Calculated properties

With r2SCAN+rVV10, we obtain for the band of the rock of CH3 bonded to Si (mixed with the antisymmetric Si-C stretch of CH3 bonded to Si; the 2nd highest in wavenumber of 3 such; 2 modes per cell) at the reacting site before the step O-SiMe3* + ZrCp(NMe2)3 → O-Zr(C5H5)(NMe2)2* + SiMe3(NMe2) (earlier: SiMe3(NMe2) binds at O-H and loses NMe2 as HNMe2) on OH-terminated α-cristobalite SiO2(101) with 4.9 single Si-OH groups per nm² (cell area 1.6 nm²) (remark: not checked against measurements) an IR band intensity per simulation cell (electric field along the surface normal) of 0.1 km/mol.

With harmonic transition-state theory on RPBE//rev-vdW-DF2, we obtain for the decomposition of CH3CH2CH2C* into CH3CH2CHC* and H* over the Mo/Si-terminated (110) facet of MoSi2 in its tetragonal phase a log10 of the forward rate coefficient in s⁻¹ at 200 °C of 8.7, a log10 of the forward rate coefficient in s⁻¹ at 300 °C of 9.6, a log10 of the forward rate coefficient in s⁻¹ at 400 °C of 10.2 and a log10 of the reverse rate constant in s⁻¹ at 300 °C, per site at unit coverages of 10.5.

Calculations on the gas-phase reaction CF2C(OH)CHC(CF3)OH → CF2CCHC(CF3)O + H2O with ωB97M-V//PBE0-D3(BJ) (remark: not checked against measurements) yield a ΔH_rxn at 298 K of 117.5 kJ mol⁻¹.

With G0W0@ωB97X-D3(BJ)//ωB97X-D3(BJ), we obtain for gaseous Cu(allyl)2 (name: bis(allyl)copper) (remark: not checked against measurements) a BE of occupied level 19 (levels counted from the highest, degeneracies grouped) of 16.1 eV, a BE of occupied level 20 (levels counted from the highest, degeneracies grouped) of 16.2 eV, a BE of occupied level 21 (levels counted from the highest, degeneracies grouped) of 18.5 eV, a BE of occupied level 22 (levels counted from the highest, degeneracies grouped) of 21.5 eV and a BE of occupied level 23 (levels counted from the highest, degeneracies grouped) of 25.1 eV.

Calculations on the gas-phase abstraction Ir(cod)Cp + H → Ir(cyclo[CH2CH2CHCHCH2CHCHCH])Cp + H2 (cod: 1,5-cyclooctadiene) with ωB97M-V//ωB97X-D3(BJ) yield an Eckart tunnelling correction κ for the highest-energy TS at 100 °C of 3, an Eckart tunnelling correction κ for the highest-energy TS at 200 °C of 2, an Eckart tunnelling correction κ for the highest-energy TS at 300 °C of 1.6 and an Eckart tunnelling correction κ for the highest-energy TS at 400 °C of 1.4.

With r²SCAN, we obtain for N diffusion along the coincidence interface of Cu(111) with Ta-terminated trigonal Ta2N(0001) (13:9 coincidence cell, rotation angle 13.9°, Ta2N strained by -1.2% and -1.2%) (remark: this method missed its lab check; an idealized interface; some host atoms leave their sites in the lowest form) a relative stability of the N interstitial (energy above the lowest-energy N state there) of 0.00 eV.

With ωB97X-D3(BJ), we obtain for the gas-phase proton-transfer reaction Si(OCH3)4 + HBr → SiBr(OCH3)3 + CH3OH a bond length r(Si–O) (reactant 1, reacting bond) of 1.63 angstrom, a first-reactant Mayer bond order for the Si–O bond that undergoes reaction of 1.21, a Hirshfeld stockholder charge of the first reactant's silicon atom of 0.55 e, a second reactant's reacting H–Br bond length of 1.42 angstrom and a H–Br Mayer bond order in the second reactant (reacting bond) of 0.99.

Calculations on the band of the O-H stretch of OH bonded to Si (5 modes per cell) at the reacting site before the step O-H* + SiMe3(NMe2) → O-SiMe3* + HNMe2 on Si(111) slab bearing a single chemisorbed OH on every top-layer atom (cell area 1.2 nm²) with r2SCAN+rVV10 (remark: an idealized termination) yield an intensity-weighted centroid of the harmonic frequencies of 3768 cm^-1, an anharmonic wavenumber ν̃_anh (Morse approximation) of 3580 cm^-1 and a harmonic wavenumber after deuteration (H → D) of 2743 cm^-1.

Calculations on a freestanding 1.9 nm thick membrane with (0001) surface orientation, made of vanadium disilicide (VSi2) (#180) (number of atomic layers: 9, T: 300 K, transport axis: [11-20]) with PBEsol on rescaled r2SCAN geometries (remark: not checked against measurements) yield a ballistic-limit G/W (chemical potential shift Δμ = -0.2 eV) of 8.57 G₀/nm, a ballistic-limit G/W (chemical potential shift Δμ = -0.1 eV) of 8.31 G₀/nm, a ballistic-limit G/W (chemical potential shift Δμ = +0.1 eV) of 8.44 G₀/nm and a ballistic-limit G/W (chemical potential shift Δμ = +0.2 eV) of 7.90 G₀/nm.

Calculations on polar orthorhombic (Pca21) HfO2 with La on 6.25% of the cation sites and compensating vacancies on 1.56% of the O sites ((111) film at -3% biaxial strain, one quasi-random Hf30La2O63 cell, lowest unconstrained path found for polarization reversal in 32 formula units) with DFT-LDA (remark: not checked against measurements) yield a ferroelectric switching barrier of 21.0 meV per formula unit.

Calculations on an ordered monolayer of the phosphonic acid C18H39O3P (R-PO(OH)2 → RPO3H* + H*, R = octadecyl, H* on a surface anion) on uncovered β-Ga2O3 (010) surface (Γ = 2.91 molecules nm⁻², 2/cell) with rev-vdW-DF2 (remark: this kind of calculation missed its lab check; such changes were mostly too negative; protons moved, so the layer isn't quite the equation's product; includes a rearrangement of the surface) yield a work function shift ΔΦ on coating (vacuum-level step, excluding band bending) of -1.07 eV.

Calculations on the P-4m2 phase of InAlP2 with beryllium substituted for 3.12% of its indium atoms (3.4×10²⁰ dopants per cm³) (ordered alloy phase, periodic dopants in the neutral charge state, undoped r2SCAN lattice vectors, spin-orbit effects omitted) with r²SCAN (remark: not checked against measurements) yield an EV − EF (undoped host with the same number of holes in jellium) of 0.151 eV.

Calculations on an H atom (neighbours Ga at 1.63 Å (which has 4 O), In at 2.24 Å (5 O); nearest O at 2.49 and 2.52 Å) at an O vacancy with one H 4.1 Å away (charge -1; as H on metal; the missing O was bonded to 2 Ga and 1 Zn; the metals nearest to the vacant site are In at 2.0 Å, In at 2.1 Å, In at 2.4 Å, Ga at 2.8 Å and Ga at 3.5 Å) in amorphous InGaZnO4 with r²SCAN (remark: such values missed their lab check, which had only other elements; a learned potential made the glass; it may ionize in a larger cell; metals trap two of the electrons, and in HSE06 such forms are almost never as stable as charge +1) yield a ²H C_Q of 0.048 MHz and an asymmetry parameter of the nuclear quadrupole interaction of 0.27.

With transition-state theory with Eckart tunneling on ωB97M-V//ωB97X-D3(BJ), we obtain for the gas-phase protolysis W(CH3)5(OH) + H2O → W(CH3)4(OH)2 + CH4 (remark: this method missed its lab check on rates) a common logarithm of the limiting high-pressure reaction probability per collision at 100 °C of -11.4, a common logarithm of the limiting high-pressure reaction probability per collision at 200 °C of -10.3, a common logarithm of the limiting high-pressure reaction probability per collision at 300 °C of -9.5 and a common logarithm of the limiting high-pressure reaction probability per collision at 400 °C of -8.9.

With TASK, we obtain for near-interface P_Si in the HfO2/Si(001) system (3.1 Å below the upper HfO2/Si(001) interface (interface 1), in the Si) (remark: one site in one model; shallow levels aren't counted) a charge state stable for all Fermi levels in the Si band gap of 1 e.

With binary-encounter-Bethe (BEB) theory on G0W0 levels//ωB97X-D3(BJ), we obtain for gaseous GaMe2Cl (name: chlorodimethylgallium) (remark: not checked against measurements) a 12 eV total electron ionisation (EI) cross-section of 0.366 Å², a 15 eV total electron ionisation (EI) cross-section of 1.80 Å², a 20 eV total electron ionisation (EI) cross-section of 4.96 Å², a 30 eV total electron ionisation (EI) cross-section of 9.07 Å², a 50 eV total electron ionisation (EI) cross-section of 12.3 Å² and a 70 eV total electron ionisation (EI) cross-section of 12.9 Å².

With r²SCAN, we obtain for a Ga atom (bonded to 4 O; 3.70 Å from the defect) at an O vacancy with one H 2.4 Å away (charge -1; as H on metal; the missing O was bonded to 1 Ga and 2 Zn; the metals nearest to the vacant site are Ga at 1.4 Å, Zn at 1.6 Å, Zn at 1.7 Å, Ga at 3.3 Å and Ga at 3.4 Å) in a-GaZnO (Ga:Zn = 1:1) (remark: such values missed their lab check; a learned potential made the glass; metals trap two of the electrons) a ⁷¹Ga quadrupole coupling constant (C_Q) of -11.0 MHz and an asymmetry parameter of the nuclear quadrupole interaction of 0.66.

Calculations on the band of the symmetric Mo-O stretch of O bonded to Mo and Zr (one mode per cell) at the reacting site after the step O-H* + MoO2Cl2 → O-MoO2Cl* + HCl on hydroxylated monoclinic ZrO2(-111) slab carrying 4.5 bridging OH groups per square nanometer (cell area 1.3 nm²) with r2SCAN+rVV10 (remark: the product may have lower forms) yield an average length of the bonds undergoing the stretching vibration of 1.758 angstrom and a Cartesian interatomic force constant along the bond of 33.7 eV/Å².

With HSE, we obtain for interstitial F in amorphous In-Ga-Zn-O with an In:Ga:Zn atomic ratio of 3:1:1 (mean over 5 sites with 2 In around the defect's anion) (remark: a learned potential made the glass; not checked against measurements; a lower hop is often missed; one hop doesn't show how mobile it is) a smallest single-hop migration energy barrier for F at charge -1 of 0.84 eV.

With optB86b-vdW on r2SCAN geometries, we obtain for Au migration by the interstitial mechanism in RuSi (Pm-3m) (remark: not checked against measurements; sensitive to the numerical settings) a migration energy for three-dimensional diffusion of 1.10 eV and a solution energy at the highest saddle point, relative to bulk Au of 9.00 eV.

With G0W0@ωB97X-D3(BJ)//ωB97X-D3(BJ), we obtain for gaseous IrCp(NCMe) (name: (acetonitrile)(cyclopentadienyl)iridium) (remark: not checked against measurements) a BE of occupied level 19 (levels counted from the highest, degeneracies grouped) of 27.9 eV.

With LC-ωPBE-D3(BJ)/SMD//B3LYP-D4 with no outer waters, we obtain for the aqueous conversion of [Ru(C2H7NO)2(H2O)2]²⁺ (octahedral, singlet, ligand bound by 2 alcohol OH and 2 amine N, protonated at coordinated alcohol O ×2) to [Ru(C2H7NO)2(H2O)3]²⁺ (octahedral, singlet, ligand bound by 1 alcohol OH and 2 amine N, protonated at alcohol O and coordinated alcohol O) (balanced by liquid water; ligand, in any protonation state: ethanolamine) (remark: not checked against measurements) a standard Gibbs energy change (ΔG°, 25 °C) of 18.2 kJ mol⁻¹.

With r2SCAN on HSE06 geometries, we obtain for an antimony-on-nitrogen substitution in wurtzite aluminum nitride (charge -1, spin 1/2, about Cs symmetry, nucleus: Sb with 4 Al at 2.36 to 2.41 Å, part of the defect, 2.41 Å from the atom with the most spin) an integrated spin magnetization in the atom's Voronoi volume of -0.001 electrons.

With HSE, we obtain for interstitial oxygen in amorphous gallium zinc oxide (Ga:Zn = 2:1) (at a site where it rests at charge 0 as a peroxide ion, with O bonded to Ga at 1.90 Å, and O bonded to Zn at 2.05 Å, Zn at 2.08 Å, Ga at 2.19 Å) (remark: a learned potential made the glass; not checked against measurements, and a related check on crystals missed; the RPA puts such levels lower in energy; one site in one model; includes a lasting rearrangement of the glass) a charge-state transition level (0/2-) under the CBM of 1.28 eV.

With r2SCAN+rVV10 on rev-vdW-DF2 geometries, we obtain for an ordered monolayer of the carboxylic acid C8H8O2 (R-COOH → RCOO* + ½ H2, R = benzyl) on bare Cu(100) substrate (remark: not checked against measurements; a small difference, which magnifies errors) a grafting energy per additional molecule between grafting densities of 3.94 and 4.51 nm⁻² (negative = favourable) of -1.3 eV and a grafting energy per additional molecule between grafting densities of 4.51 and 5.26 nm⁻² (negative = favourable) of -0.4 eV.

Calculations on zinc blende ZnS with Ca on 25% of the cation sites (stress-free, one quasi-random Zn36Ca12S48 cell) with DFT-LDA (remark: not checked against measurements) yield an a of 5.461 angstrom.

With DD-r2SCAN, we obtain for Mg on Hf's site next to interstitial H in HfZrO4 (Pc) (net spin 1 μB at charge +2 and 0 μB at charge +1, in a metastable form at charge +1) (remark: such values missed their lab check) an effective mode energy in charge state +2, one-dimensional +2/+1 configuration coordinate of 31 meV, a lattice relaxation energy in charge state +1, starting from the relaxed structure of charge state +2 of 1.42 eV, a Huang–Rhys factor in charge state +1, starting from the geometry of charge state +2 of 37, an effective mode energy in charge state +1, one-dimensional +2/+1 configuration coordinate of 33 meV and a free-to-bound emission linewidth at 0 K (electron capture in charge state +2) of 0.56 eV.

With HSE06 on r2SCAN+rVV10 geometries, we obtain for zinc blende GaN co-doped with 16.7% Be and 16.7% Si on the cation sites (no applied stress, one SQS realization with cell contents Ga32Be8Si8N48) (remark: this method missed its lab check) a theoretical band gap Eg (counting any defect levels) of 3.83 eV.

Calculations on an iridium-on-gallium substitution in zinc-blende gallium arsenide (#216) (total spin moment of 0 μB in the +2 charge state and 1 μB in the +1 charge state) with HSE (remark: such barriers missed their lab check, and real ones can be far lower) yield a Marcus barrier for electron capture in charge state +2 of 1.93 eV, an Eb,p (classical, CC diagram, q = +1 before capture) of 0.00 eV and a Marcus barrier for hole capture in charge state +1 of 0.00 eV.

With ωB97M-V/SMD//B3LYP-D4, we obtain for the aqueous oxidation of the Si-H bond of Si(OH)-H on an edge of a ten-atom cage cut from silicon and capped with H, as on a (100) face (a cluster model of silicon) by peracetic acid with HF (multi-step oxidation pathway, 3 extra explicit waters, 1 mol L⁻¹ pre-associated etchant) (remark: this method missed its lab check; the change with temperature is unreliable) a Gibbs free energy barrier at 80 °C (largest rise from the reactants or any preceding minimum) of 111.9 kJ mol⁻¹ and a log10 of the reaction rate per bond in 1/s from the Eyring equation at 80 °C with the preassociated etchant complex at 1 M of -3.7.

With r²SCAN, we obtain for (110) cleavage of barium titanate (BaTiO3) (#99) (tetragonal perovskite, cut dividing one atomic layer between the two sides, O outermost on both) (remark: in r2SCAN the structure is unstable, or nearly so, even before it's strained; this cut was chosen for its relaxed work, and a flat one may break fewer bonds; on a k-mesh that may miss the band edges) a theoretical Eg (rigid opening δ = 0.15 Å) of 2.15 eV, a theoretical Eg (rigid opening δ = 0.3 Å) of 1.91 eV, a theoretical Eg (rigid opening δ = 0.45 Å) of 1.74 eV, a theoretical Eg (rigid opening δ = 0.55 Å) of 1.67 eV, a theoretical Eg (rigid opening δ = 0.6 Å) of 1.64 eV and a theoretical Eg (rigid opening δ = 0.8 Å) of 1.60 eV.

With LAK on r2SCAN geometries, we obtain for an O atom (bonded to 3 In at 2.01 to 2.16 Å) in amorphous oxide with a metal composition of In:Ga:Zn = 2:3:1 (sample 8, generated by quenching, no defect introduced) (remark: such values missed their lab check; a learned potential made the glass) a ¹⁷O quadrupole coupling constant (C_Q) of 4.05 MHz.